Computed values

Y2Te5 [Cmcm, No. 63] was studied in r²SCAN+rVV10, where its density equals 6.55 g/cm³, its energy above competing phases equals 12 meV/atom, its cohesive energy equals 4.24 eV/atom and its states at Fermi level equals 0.16 per eV per atom.

The (101) surface plane of L10 MnPd (sites: 2) was studied in RPA, on RPBE's structures, where its adsorption energy of CO in the RPA equals -0.16 eV.